DFT results

We ran GGA-PBEsol on the (100) surface of Ca3Cu2Al7 (C2/m) (4.5 Å film) and found that its surface energy is 1.12 J/m2. When a two-dimensional structure of monoclinic aluminum monotelluride (C2/m, No. 12) (1L nanosheet) is calculated with DFT-LDA, the ionization energy is 5.22 eV.